Q: What does HSE06 hybrid DFT give for a nearest-neighbor $\mathrm{Mg_{Si}}$–$\mathrm{P_{Si}}$ pair in 4H-SiC (space group #186) (4H polytype, charge 0, spin 1/2, on the quasi-cubic site of Si and the quasi-cubic site of Si, about C1 symmetry, nucleus: Si with 4 C at 1.85 to 1.89 Å, 1.85 Å from the atom with the most spin) (remark: the isotropic part lacks core polarization)?
A: The isotropic hyperfine constant a(²⁹Si) is 29.2 MHz and the anisotropic part b of the silicon-29 hyperfine interaction (where A∥ = a + 2b) is 0.46 MHz.

Q: What does r²SCAN on HSE06 geometries give for a nearest-neighbor $\mathrm{C_{N}}$–$\mathrm{Mg_{Si}}$ pair in β-Si$_{3}$N$_{4}$ (charge 0, spin 1/2, on the N site with 3 Si at a mean 1.73 Å, about C1 symmetry, nucleus: Si with 4 N at 1.71 to 1.89 Å, 2.68 Å from the atom with the most spin) (remark: the isotropic part lacks core polarization)?
A: The isotropic hyperfine constant a(²⁹Si) is -18.9 MHz and the anisotropic part b of the silicon-29 hyperfine interaction (where A∥ = a + 2b) is -2.11 MHz.

Q: What does PBEsol on HSE06 geometries give for a nearest-neighbor $\mathrm{As_{Si}}$–$\mathrm{Se_{Si}}$ pair in diamond cubic Si (space group #227) (charge 0, spin 1/2, about C3v symmetry, nucleus: Si with 4 Si at 2.36 Å, 4.46 Å from the atom with the most spin, mean of 3 alike) (remark: probably depends on the cell's size; the isotropic part lacks core polarization)?
A: The isotropic hyperfine constant a(²⁹Si) is -15.8 MHz and the anisotropic part b of the silicon-29 hyperfine interaction (where A∥ = a + 2b) is 0.05 MHz.